compound & symmetry & functional & result \\
\hline
HfIr & P2₁/m, #11 & r2SCAN meta-GGA & N_5d(EF) of Hf in states/(eV·Hf atom) 0.45; N_5d(EF) of Ir in states/(eV·Ir atom) 0.20 \\
Mo₁₂AlGe₃ & Pmmm, #47 & r2SCAN meta-GGA & N_4d(EF) of Mo in states/(eV·Mo atom) 0.57; N_3p(EF) of Al in states/(eV·Al atom) 0.13; N_4s(EF) of Ge in states/(eV·Ge atom) 0.009; N_4p(EF) of Ge in states/(eV·Ge atom) 0.11 \\
ScPdGe & P6̄2m, #189 & r2SCAN meta-GGA & N_3d(EF) of Sc in states/(eV·Sc atom) 0.71; N_4d(EF) of Pd in states/(eV·Pd atom) 0.44; N_4s(EF) of Ge in states/(eV·Ge atom) 0.029; N_4p(EF) of Ge in states/(eV·Ge atom) 0.47 \\
Hf₆CrBi₂ & P6̄2m, #189 & r2SCAN meta-GGA & N_5d(EF) of Hf in states/(eV·Hf atom) 0.63; N_3d(EF) of Cr in states/(eV·Cr atom) 0.67; N_6s(EF) of Bi in states/(eV·Bi atom) 0.003; N_6p(EF) of Bi in states/(eV·Bi atom) 0.069 \\
BaLa₅Ag₆ & Cmmm, #65 & r2SCAN meta-GGA & N_5d(EF) of Ba in states/(eV·Ba atom) 0.76; N_5d(EF) of La in states/(eV·La atom) 1.08; N_4f(EF) of La in states/(eV·La atom) 0.13; N_4d(EF) of Ag in states/(eV·Ag atom) 0.064 \\
Y₃Rh₂Sn₇ & Cmmm, #65 & r2SCAN meta-GGA & N_4d(EF) of Y in states/(eV·Y atom) 0.65; N_4d(EF) of Rh in states/(eV·Rh atom) 0.47; N_5s(EF) of Sn in states/(eV·Sn atom) 0.062; N_5p(EF) of Sn in states/(eV·Sn atom) 0.30 \\
Li₂CePaTe₄ & P2/m, #10 & r2SCAN+rVV10 & N_5d(EF) of Ce in states/(eV·Ce atom) 0.38; N_4f(EF) of Ce in states/(eV·Ce atom) 0.20; N_6d(EF) of Pa in states/(eV·Pa atom) 0.40; N_5f(EF) of Pa in states/(eV·Pa atom) 1.69; N_5s(EF) of Te in states/(eV·Te atom) 0.004; N_5p(EF) of Te in states/(eV·Te atom) 0.045 \\
LiMgHf₂Rh₄ & R3̄m, #166 & r2SCAN meta-GGA & N_5d(EF) of Hf in states/(eV·Hf atom) 0.52; N_4d(EF) of Rh in states/(eV·Rh atom) 0.15 \\
Mn₂Ta₉S₆ & P6̄2m, #189 & r2SCAN meta-GGA & N_3d(EF) of Mn in states/(eV·Mn atom) 0.89; N_5d(EF) of Ta in states/(eV·Ta atom) 0.69; N_3p(EF) of S in states/(eV·S atom) 0.079 \\
CoGa₂Al & Cmcm, #63 & r2SCAN meta-GGA & N_3d(EF) of Co in states/(eV·Co atom) 0.42; N_4s(EF) of Ga in states/(eV·Ga atom) 0.035; N_4p(EF) of Ga in states/(eV·Ga atom) 0.15; N_3p(EF) of Al in states/(eV·Al atom) 0.088 \\
RuRhGaSn & F4̄3m, #216 & r2SCAN meta-GGA & N_4d(EF) of Ru in states/(eV·Ru atom) 0.65; N_4d(EF) of Rh in states/(eV·Rh atom) 0.42; N_4s(EF) of Ga in states/(eV·Ga atom) 0.082; N_4p(EF) of Ga in states/(eV·Ga atom) 0.087; N_5s(EF) of Sn in states/(eV·Sn atom) 0.066; N_5p(EF) of Sn in states/(eV·Sn atom) 0.095 \\
PdCuAu₂ & P4/mmm, #123 & r2SCAN meta-GGA & N_4d(EF) of Pd in states/(eV·Pd atom) 0.21; N_3d(EF) of Cu in states/(eV·Cu atom) 0.15; N_5d(EF) of Au in states/(eV·Au atom) 0.098 \\
Ti₃VC₄ & I4/mmm, #139 & r2SCAN meta-GGA & N_3d(EF) of Ti in states/(eV·Ti atom) 0.28; N_3d(EF) of V in states/(eV·V atom) 0.82; N_2p(EF) of C in states/(eV·C atom) 0.15 \\
Y₃NS₂ & P3̄m1, #164 & r2SCAN meta-GGA & N_4d(EF) of Y in states/(eV·Y atom) 0.54; N_2p(EF) of N in states/(eV·N atom) 0.097; N_3p(EF) of S in states/(eV·S atom) 0.073 \\
Sc₂Ru₅GeB₂ & P4/mbm, #127 & r2SCAN meta-GGA & N_3d(EF) of Sc in states/(eV·Sc atom) 0.38; N_4d(EF) of Ru in states/(eV·Ru atom) 1.15; N_4s(EF) of Ge in states/(eV·Ge atom) 0.012; N_4p(EF) of Ge in states/(eV·Ge atom) 0.17; N_2p(EF) of B in states/(eV·B atom) 0.15 \\
La4Cu & I4/m & r2SCAN meta-GGA & N_5d(EF) of La in states/(eV·La atom) 0.97; N_4f(EF) of La in states/(eV·La atom) 0.11; N_3d(EF) of Cu in states/(eV·Cu atom) 0.15 \\